Calculated properties

α-cristobalite SiO2(101) with 4.9 Q³ silanols/nm², C atom (in C4H10Ga; bonded to 3 H and C; one of 2 alike) of the adsorbed product of the step O-H* + GaEt3 → O-GaEt2* + C2H6, adsorption density 0.61 nm⁻²; r2SCAN ΔSCF on r2SCAN+rVV10 geometries (remark: not checked against measurements; the product may have lower forms); core-level C 1s binding-energy shift (relative to C bonded to 3 H and C in gaseous GaEt3): -0.47 eV; initial-state part of the C 1s shift (relative to C bonded to 3 H and C in gaseous GaEt3): 0.20 eV; final-state (screening) part of the C 1s shift (relative to C bonded to 3 H and C in gaseous GaEt3): -0.67 eV